Calculated properties

amorphous SiO$_{2}$ film surface with an areal OH density of 4.1/nm², reaction O-[C4H12NSi]* + Hf(MeCp)2Me(OMe) → O-Hf(MeCp)2(OMe)* + [C4H12NSi]Me (Hf(MeCp)2Me(OMe) = methoxo(methyl)bis(methylcyclopentadienyl)hafnium) at a full inhibitor layer of bis(dimethylamino)dimethylsilane (bound by SiMe2(NMe2)2 + H* → SiC4H12N* + C2H7N; 2.1 per nm²), 1.45 nm² cell, gas at 10 Pa
functional: transition-state theory on rev-vdW-DF2//r²SCAN+rVV10
remark: not checked against measurements; a higher saddle may lie on the way; an unconfirmed saddle; one patch of a glass that a learned potential made; the slab has a lower form; with estimated vibrations
log₁₀ of the net reaction rate per surface site (s⁻¹) at 150 °C, side reactions ignored: -26.9
log₁₀ of the net reaction rate per surface site (s⁻¹) at 250 °C, side reactions ignored: -22.2
log₁₀ of the net reaction rate per surface site (s⁻¹) at 350 °C, side reactions ignored: -19.0